Simulation summary

PrBi3Se6 (space group P21/m) was studied in HSE06 (remark: 4f levels left out), where its computed VBM–CBM gap equals 1.35 eV.
triclinic Ag₂CdSnSeS₃ (space group P1, no. 1) was studied in HSE06+D3, where its computed VBM–CBM gap equals 1.41 eV.
Within HSE06, tetragonal Ca₂Ge₇O₁₆ (space group P4̄b2, no. 117) is found to have a computed VBM–CBM gap of 5.08 eV. In the lab, it shows an optical gap of 5.5 eV (powder, diffuse reflectance).
orthorhombic SrZnF₄ (space group Cmc2₁, no. 36) was studied in HSE06, where its computed VBM–CBM gap equals 6.93 eV.